Computed values

## Rb3AlO3 [C2/m]
HSE06 hybrid DFT results
calculated band gap: 4.29 eV